{"compound": "AgLiTa2O6", "space_group": "Cmmm", "system": "at 12 GPa", "method": "PBE", "average electron effective mass [mₑ]": 0.40}
{"compound": "MgCdSn2O6", "space_group": "R3", "method": "PBEsol+D3(BJ)", "remark": "doubtful: it includes the strain energy of another functional's geometry", "enthalpy of formation [eV per atom]": -1.9}
{"compound": "Pd5B", "space_group": "I4/mmm", "method": "WC", "computed band gap Eg [eV]": 0.0}
{"compound": "Mg2Sn2STe3", "space_group": "Pmmm", "method": "PBE", "DOS within ~0.2 eV of EF [states/eV per atom]": 0.102}
{"compound": "Ti8Al4CN3", "space_group": "P-3m1", "system": "+1.5% biaxial strain parallel to (10-10)", "method": "PET-OMat-S (machine-learned potential)", "ΔE vs. the undeformed cell [meV per atom]": 5.945, "avg. in-plane stress (+ = tension) [GPa]": 4.555}
{"compound": "FeCoPtNi", "space_group": "Pmmm", "system": "-0.8% biaxial strain parallel to (010)", "method": "LDA", "DOS within ~0.2 eV of EF [states/eV per atom]": 0.786, "average vF [10⁵ m/s]": 3.535, "spin polarisation in the vicinity of the Fermi level [%]": -32.84, "max. atomic spin moment ms [μB]": 2.733}
{"compound": "CoNiIn2", "space_group": "P4/mmm", "method": "LDA", "DOS within ~0.2 eV of EF [states/eV per atom]": 0.633, "average vF [10⁵ m/s]": 4.117, "spin polarisation in the vicinity of the Fermi level [%]": -2.99, "max. atomic spin moment ms [μB]": 0.428}
{"compound": "CrNiO3", "space_group": "R-3", "method": "PBE+U", "atomic volume [Å³ per atom]": 10}